First-principles data

trigonal KNaReCl$_6$ in P$\bar{3}$1c by r2SCAN+rVV10 => electrons per atom (filled shells, K 3p) 6.0, band centre from the valence band top (filled shells, K 3p) -12.37 eV, electrons per atom (filled shells, Re 5d) 4.9, band centre from the valence band top (filled shells, Re 5d) -2.97 eV, electrons per atom (filled shells, Cl 3p) 5.5, band centre from the valence band top (filled shells, Cl 3p) -2.67 eV
monoclinic Np$_2$O$_2$Br$_5$ in C2/m by r2SCAN+U => electrons per atom (filled shells, Np 6d) 1.6, band centre from the Fermi level (filled shells, Np 6d) -3.28 eV, electrons per atom (filled shells, Np 5f) 3.7, band centre from the Fermi level (filled shells, Np 5f) -1.83 eV, electrons per atom (filled shells, O 2p) 4.4, band centre from the Fermi level (filled shells, O 2p) -3.87 eV
cubic lanthanum orthochromite in Pm$\bar{3}$m by r2SCAN+U => electrons per atom (filled shells, O 2p) 4.9, band centre from the valence band top (filled shells, O 2p) -3.59 eV
trigonal RbKOsCl$_6$ in P312 by r2SCAN+rVV10 => electrons per atom (filled shells, Rb 4p) 6.0, band centre from the valence band top (filled shells, Rb 4p) -10.41 eV, electrons per atom (filled shells, K 3p) 6.0, band centre from the valence band top (filled shells, K 3p) -12.87 eV, electrons per atom (filled shells, Os 5d) 6.0, band centre from the valence band top (filled shells, Os 5d) -3.54 eV
triclinic C$_8$H$_{11}$N$_3$O$_6$S in P$\bar{1}$ by r2SCAN+rVV10 => electrons per atom (filled shells, N 2p) 4.2, band centre from the valence band top (filled shells, N 2p) -5.22 eV, electrons per atom (filled shells, S 3p) 1.5, band centre from the valence band top (filled shells, S 3p) -6.80 eV
monoclinic La$_3$Rh$_4$Zn$_7$ in C2/m by r2SCAN => electrons per atom (filled shells, Zn 3d) 10, band centre from the Fermi level (filled shells, Zn 3d) -7.38 eV
cubic PtGaGe in F$\bar{4}$3m by r2SCAN => electrons per atom (filled shells, Pt 5d) 8.9, band centre from the Fermi level (filled shells, Pt 5d) -4.15 eV, electrons per atom (filled shells, Ga 4s) 1.2, band centre from the Fermi level (filled shells, Ga 4s) -6.69 eV, electrons per atom (filled shells, Ga 4p) 1.9, band centre from the Fermi level (filled shells, Ga 4p) -4.42 eV
monoclinic Tl$_2$InP$_2$S$_7$ in C2/m by r2SCAN+rVV10 => electrons per atom (filled shells, P 3p) 2.9, electrons per atom (filled shells, S 3p) 4.5, band centre from the valence band top (filled shells, S 3p) -2.36 eV
tetragonal Y$_3$ZrIr$_4$ in P4/mmm by r2SCAN => electrons per atom (filled shells, Y 4d) 2.1, band centre from the Fermi level (filled shells, Y 4d) -2.92 eV, electrons per atom (filled shells, Zr 4d) 2.9, band centre from the Fermi level (filled shells, Zr 4d) -3.62 eV, electrons per atom (filled shells, Ir 5d) 8.1, band centre from the Fermi level (filled shells, Ir 5d) -2.82 eV
monoclinic C$_{12}$H$_8$N$_4$NiO$_2$ in P2$_1$/c by r2SCAN+rVV10 => electrons per atom (filled shells, Ni 3d) 8.3, band centre from the valence band top (filled shells, Ni 3d) -1.77 eV, electrons per atom (filled shells, C 2p) 2.4, band centre from the valence band top (filled shells, C 2p) -5.75 eV, electrons per atom (filled shells, O 2p) 4.7, band centre from the valence band top (filled shells, O 2p) -4.33 eV
tetragonal Pd$_2$AuAl$_2$ in P4/mbm by r2SCAN => electrons per atom (filled shells, Pd 4d) 9.4, band centre from the Fermi level (filled shells, Pd 4d) -3.78 eV, electrons per atom (filled shells, Au 5d) 9.7, band centre from the Fermi level (filled shells, Au 5d) -4.71 eV, electrons per atom (filled shells, Al 3p) 2.3, band centre from the Fermi level (filled shells, Al 3p) -3.98 eV
Pt5GeSb in P4/mmm by r2SCAN => electrons per atom (filled shells, Pt 5d) 9.0, band centre from the Fermi level (filled shells, Pt 5d) -3.68 eV, electrons per atom (filled shells, Ge 4s) 1.5, band centre from the Fermi level (filled shells, Ge 4s) -9.37 eV, electrons per atom (filled shells, Ge 4p) 2.7, band centre from the Fermi level (filled shells, Ge 4p) -5.43 eV
orthorhombic La$_2$Mg$_4$RhIr in Amm2 by r2SCAN => electrons per atom (filled shells, Ir 5d) 8.5, band centre from the Fermi level (filled shells, Ir 5d) -2.32 eV
triclinic C$_{34}$H$_{20}$F$_4$O$_2$ in P$\bar{1}$ by r2SCAN+rVV10 => electrons per atom (filled shells, C 2p) 2.5, band centre from the valence band top (filled shells, C 2p) -6.37 eV, electrons per atom (filled shells, H 1s) 0.6, band centre from the valence band top (filled shells, H 1s) -7.52 eV, electrons per atom (filled shells, O 2p) 3.9, band centre from the valence band top (filled shells, O 2p) -6.75 eV
orthorhombic KBi(C$_2$O$_4$)$_2$·5H$_2$O in Fdd2 by r2SCAN+rVV10 => electrons per atom (filled shells, H 1s) 0.4, band centre from the valence band top (filled shells, H 1s) -6.93 eV, electrons per atom (filled shells, C 2p) 1.9, band centre from the valence band top (filled shells, C 2p) -6.94 eV, electrons per atom (filled shells, O 2p) 4.8, band centre from the valence band top (filled shells, O 2p) -3.82 eV
tetragonal La$_2$MgGaN in P4/mmm by r2SCAN => electrons per atom (filled shells, Ga 4p) 2.4, band centre from the Fermi level (filled shells, Ga 4p) -1.08 eV, electrons per atom (filled shells, N 2p) 4.2, band centre from the Fermi level (filled shells, N 2p) -3.29 eV
tetragonal LiBaCuAs$_2$ in I$\bar{4}$m2 by r2SCAN => electrons per atom (filled shells, Ba 5p) 6.0, band centre from the Fermi level (filled shells, Ba 5p) -13.87 eV, electrons per atom (filled shells, Cu 3d) 9.8, band centre from the Fermi level (filled shells, Cu 3d) -3.12 eV, electrons per atom (filled shells, As 4s) 1.7, band centre from the Fermi level (filled shells, As 4s) -11.07 eV
Mo6PCl17 in Imm2 by r2SCAN+U+rVV10 => electrons per atom (filled shells, Mo 4d) 4.6, band centre from the valence band top (filled shells, Mo 4d) -3.17 eV, electrons per atom (filled shells, P 3p) 3.8, band centre from the valence band top (filled shells, P 3p) -2.57 eV, electrons per atom (filled shells, Cl 3p) 5.3, band centre from the valence band top (filled shells, Cl 3p) -2.74 eV
monoclinic Ba$_8$Sr$_2$Mg in C2/m by r2SCAN => electrons per atom (filled shells, Ba 5p) 6.0, band centre from the Fermi level (filled shells, Ba 5p) -14.72 eV
V4Mo3Pd in P4/mmm by r2SCAN => electrons per atom (filled shells, V 3d) 3.8, band centre from the Fermi level (filled shells, V 3d) -1.97 eV, electrons per atom (filled shells, Mo 4d) 5.4, band centre from the Fermi level (filled shells, Mo 4d) -2.37 eV, electrons per atom (filled shells, Pd 4d) 9.1, band centre from the Fermi level (filled shells, Pd 4d) -4.37 eV
orthorhombic Ca$_2$GaGe$_3$ in Fmmm by r2SCAN => electrons per atom (filled shells, Ga 4s) 1.2, band centre from the Fermi level (filled shells, Ga 4s) -7.21 eV, electrons per atom (filled shells, Ga 4p) 2.5, band centre from the Fermi level (filled shells, Ga 4p) -3.49 eV, electrons per atom (filled shells, Ge 4s) 1.4, band centre from the Fermi level (filled shells, Ge 4s) -8.83 eV
hexagonal Mg$_5$Pd$_2$ in P6$_3$/mmc by r2SCAN => electrons per atom (filled shells, Pd 4d) 9.7, band centre from the Fermi level (filled shells, Pd 4d) -3.26 eV
monoclinic InSnIBr$_4$ in C2/m by r2SCAN+rVV10 => electrons per atom (filled shells, In 5s) 0.9, band centre from the valence band top (filled shells, In 5s) -6.52 eV, electrons per atom (filled shells, In 5p) 1.4, electrons per atom (filled shells, Sn 5s) 1.9, band centre from the valence band top (filled shells, Sn 5s) -4.90 eV, electrons per atom (filled shells, Sn 5p) 1.5
orthorhombic BaCuSn$_2$S$_4$ in Cmcm by r2SCAN => electrons per atom (filled shells, Sn 5p) 1.7, electrons per atom (filled shells, S 3p) 4.9, band centre from the Fermi level (filled shells, S 3p) -3.34 eV
rhombohedral ScTiAs$_2$ in R$\bar{3}$m by r2SCAN => electrons per atom (filled shells, As 4p) 4.0, band centre from the Fermi level (filled shells, As 4p) -3.48 eV
Na3PdRh3O8 in R-3m by r2SCAN => electrons per atom (filled shells, Pd 4d) 8.0, band centre from the valence band top (filled shells, Pd 4d) -4.50 eV, electrons per atom (filled shells, Rh 4d) 7.3, band centre from the valence band top (filled shells, Rh 4d) -2.35 eV, electrons per atom (filled shells, O 2p) 4.9, band centre from the valence band top (filled shells, O 2p) -4.36 eV
NaClF2 in P63/mmc by r2SCAN => electrons per atom (filled shells, Cl 3p) 4.6, band centre from the valence band top (filled shells, Cl 3p) -1.80 eV, electrons per atom (filled shells, F 2p) 5.5, band centre from the valence band top (filled shells, F 2p) -3.56 eV
orthorhombic SmPtGe$_2$ in Immm by r2SCAN => electrons per atom (filled shells, Ge 4p) 2.8, band centre from the Fermi level (filled shells, Ge 4p) -3.58 eV
triclinic C$_{18}$H$_{10}$CuN$_4$O$_4$ in P$\bar{1}$ by r2SCAN+rVV10 => electrons per atom (filled shells, Cu 3d) 9.2, band centre from the valence band top (filled shells, Cu 3d) -1.93 eV, electrons per atom (filled shells, C 2p) 2.5, band centre from the valence band top (filled shells, C 2p) -5.37 eV, electrons per atom (filled shells, O 2p) 4.7, band centre from the valence band top (filled shells, O 2p) -3.23 eV
Ba3ThZr2O9 in P-3m1 by r2SCAN => electrons per atom (filled shells, Zr 4d) 1.8, band centre from the valence band top (filled shells, Zr 4d) -2.67 eV, electrons per atom (filled shells, O 2p) 5.0, band centre from the valence band top (filled shells, O 2p) -1.61 eV
Zr3Co3Ga in Cmcm by r2SCAN => electrons per atom (filled shells, Zr 4d) 3.1, band centre from the Fermi level (filled shells, Zr 4d) -2.26 eV, electrons per atom (filled shells, Co 3d) 7.9, band centre from the Fermi level (filled shells, Co 3d) -1.91 eV, electrons per atom (filled shells, Ga 4s) 1.2, band centre from the Fermi level (filled shells, Ga 4s) -7.38 eV
orthorhombic K$_2$Cu$_2$ZrTe$_4$ in C222 by r2SCAN+rVV10 => electrons per atom (filled shells, Te 5s) 1.8, band centre from the valence band top (filled shells, Te 5s) -11.00 eV, electrons per atom (filled shells, Te 5p) 4.7, band centre from the valence band top (filled shells, Te 5p) -2.55 eV